Simulation summary

crystal	system	method	remark	result
fluorinated ZnO(10-10) (wurtzite, rearranged, with F) following O → 2 F substitution at 0.7 sites/nm²	reaction O(surface) + 2 HF(g) → 2 F(surface) + H2O(g), periodic surface cell, 1.34 nm² in area	r2SCAN+rVV10	not checked against measurements; a rebuilt layer, which a real surface needn't reach	average reaction energy from zero to this coverage -1.71 eV
initially bare Si(100), with buckled dimers (p(2×2)), after adsorbing 1.7 HF per nm²	reaction HF(g) → HF(surface, split or whole), 1.18 nm² cell	RPBE//r2SCAN+rVV10	r2SCAN+rVV10 missed its lab check on metals	average reaction energy from zero to this coverage -2.56 eV; ΔE_r averaged over the coverage interval starting at 0.8 nm⁻² and ending at this coverage -2.60 eV
initially clean a-Al2O3 after O → 2 Cl exchange at 7.2 O sites per nm²	reaction O(surface) + Cl2(g) → 2 Cl(surface) + 1/2 O2(g), periodic surface cell, 1.11 nm² in area	r2SCAN+rVV10	not checked against measurements; a rebuilt layer, which a real surface needn't reach; one patch of a glass that a learned potential made	average reaction energy from zero to this coverage -0.06 eV
initially unpassivated platinum (111) surface with oxygen adsorbed to an areal density of 7.5 atoms/nm²	reaction 1/2 O2(g) → O(surface), periodic surface cell, 0.80 nm² in area	r2SCAN+rVV10	this method missed its lab check; a rebuilt layer, which a real surface needn't reach; r2SCAN+rVV10's magnetism here may be an artefact	average reaction energy from zero to this coverage -1.09 eV; ΔE_r averaged over the coverage interval starting at 5.0 nm⁻² and ending at this coverage -0.83 eV
monolayer MoS2, after adsorbing 5.7 O per nm²	reaction 1/2 O2(g) → O(surface), 1.40 nm² cell	r2SCAN+rVV10	not checked against measurements; a rebuilt layer, which a real surface needn't reach	average reaction energy from zero to this coverage -1.03 eV; ΔE_r averaged over the coverage interval starting at 2.9 nm⁻² and ending at this coverage -1.55 eV
initially bare β-Si3N4(10-10), after adsorbing 6.8 HF per nm²	reaction HF(g) → HF(surface, split or whole), 1.32 nm² cell	HSE06//r2SCAN+rVV10	not checked against measurements; a rebuilt layer, which a real surface needn't reach	average reaction energy from zero to this coverage -3.25 eV; ΔE_r averaged over the coverage interval starting at 4.5 nm⁻² and ending at this coverage -0.69 eV
initially unpassivated copper (111) surface with fluorine adsorbed to an areal density of 4.6 atoms/nm²	reaction 1/2 F2(g) → F(surface), periodic surface cell, 0.66 nm² in area	RPBE//r2SCAN+rVV10	r2SCAN+rVV10 missed its lab check	average reaction energy from zero to this coverage -2.44 eV; ΔE_r averaged over the coverage interval starting at 1.5 nm⁻² and ending at this coverage -2.45 eV
initially unpassivated aluminum (100) surface with hydrogen adsorbed to an areal density of 9.4 atoms/nm²	reaction H(g) → H(surface), periodic surface cell, 1.27 nm² in area	r2SCAN+rVV10	this method missed its lab check	average reaction energy from zero to this coverage -2.39 eV
hydroxylated β-Ga2O3(010), with 5.8 terminal OH and 5.8 bridging OH per nm², after replacing 2.9 OH per nm² by F	reaction OH(surface) + 1/2 F2(g) → F(surface) + 1/2 O2(g) + 1/2 H2(g), 1.37 nm² cell	RPBE//r2SCAN+rVV10	not checked against measurements	average reaction energy from zero to this coverage -0.82 eV
initially bare Y2O3(111) slab in the bixbyite structure with 6.2 O/nm² removed and 2 Cl added in place of each	reaction O(surface) + 2 HCl(g) → 2 Cl(surface) + H2O(g), periodic surface cell, 1.94 nm² in area	RPBE//r2SCAN+rVV10	not checked against measurements; a rebuilt layer, which a real surface needn't reach	average reaction energy from zero to this coverage -1.46 eV; ΔE_r averaged over the coverage interval starting at 4.6 nm⁻² and ending at this coverage -0.76 eV
initially bare TiN(100), after replacing 5.6 N per nm² by 2 O each	reaction N(surface) + O2(g) → 2 O(surface) + 1/2 N2(g), 0.71 nm² cell	r2SCAN+rVV10	not checked against measurements; a rebuilt layer, which a real surface needn't reach	average reaction energy from zero to this coverage -6.17 eV
initially bare Si0.5Ge0.5(100), with buckled dimers (p(2×2)), after adsorbing 8.2 Br per nm²	reaction 1/2 Br2(g) → Br(surface), periodic surface cell, 1.23 nm² in area	rev-vdW-DF2//r2SCAN+rVV10	r2SCAN+rVV10 missed its lab check on metals; a rebuilt layer, which a real surface needn't reach; one random arrangement of the alloy	average reaction energy from zero to this coverage -1.70 eV; ΔE_r averaged over the coverage interval starting at 6.5 nm⁻² and ending at this coverage -0.72 eV